crystal; case; theory; remark; length of the shortest adsorbate-to-surface Ru-Sr bond [Å]; largest Δd(Ru-C) on adsorption [Å]; largest Δd(C-H) on adsorption [Å]
RuCp2 adsorbed on bare tetragonal SrTiO3(001), SrO-ended; adsorbed without dissociation, 0.83/nm²; r2SCAN+rVV10; the real surface's reconstruction is left out; 3.90; 0.019; 0.012